{"compound": "SnGe3O8", "space_group": "#65", "system": "neutral hydrogen interstitial (H_i), 24 atoms per supercell, pure elements as reference", "method": "PBE", "formation enthalpy [eV]": 1.10}
{"compound": "Cu2InAlO4", "space_group": "#164", "system": "neutral copper-on-indium antisite defect (CuIn), 32 atoms per supercell, pure elements as reference", "method": "PBE", "remark": "doubtful: it includes the strain energy of another functional's geometry", "formation enthalpy [eV]": 1.60}
{"compound": "In2Ga2Se3Te", "space_group": "#1", "system": "neutral selenium-on-tellurium antisite defect (SeTe), +1% biaxial strain in the (100) plane of the ordered structure, 32-atom supercell, referenced to the pure elements", "method": "LDA", "remark": "doubtful: it includes the strain energy of another functional's geometry", "formation enthalpy [eV]": -0.36}
{"compound": "Hf2SnS6", "space_group": "P-3m1", "system": "neutral S vacancy (site 1 of 3), 36-atom cell, from the pure elements", "method": "PET-OMat-S+D3(BJ) (machine-learned potential)", "formation enthalpy [eV]": 3.95}
{"compound": "KNaTe", "space_group": "#62", "system": "neutral missing tellurium atom (VTe), 24 atoms per supercell, pure elements as reference", "method": "LAK", "remark": "doubtful: it includes the strain energy of another functional's geometry", "formation enthalpy [eV]": 4.15}
{"compound": "CsCl-type cesium bromide", "system": "neutral lithium interstitial (Li_i), in the bromine-rich limit, using a cell of 32 atoms", "method": "PBEsol", "formation enthalpy [eV]": 2.24}
{"compound": "Be5ZnO6", "space_group": "Cm", "system": "neutral O interstitial, 36-atom cell, from the pure elements", "method": "PBEsol", "remark": "doubtful: it includes the strain energy of another functional's geometry", "formation enthalpy [eV]": 2.48}
{"compound": "ZrSi5N8", "space_group": "#82", "system": "neutral zirconium-on-silicon antisite defect (ZrSi) (site 2 of 2), 28 atoms per supercell, pure elements as reference", "method": "PBE", "formation enthalpy [eV]": -1.59}
{"compound": "LiNiP2O7", "space_group": "C2", "system": "neutral O vacancy (site 3 of 4), 33-atom cell, from the pure elements", "method": "r2SCAN", "formation enthalpy [eV]": 1.01}
{"compound": "TiSiC2", "space_group": "#156", "system": "neutral missing titanium atom (VTi) (site 3 of 4), 48 atoms per supercell, pure elements as reference", "method": "PBE", "formation enthalpy [eV]": 7.18}
{"compound": "Sr2PdO3", "space_group": "#71", "system": "neutral missing palladium atom (VPd), (001) biaxial strain ε = +3.6%, 30-atom cell, relative to the pure elements", "method": "PBE", "formation enthalpy [eV]": 1.66}
{"compound": "LiYCu4", "space_group": "#216", "system": "neutral missing yttrium atom (VY), 24 atoms per supercell, pure elements as reference", "method": "LDA", "remark": "doubtful: it includes the strain energy of another functional's geometry", "formation enthalpy [eV]": 3.64}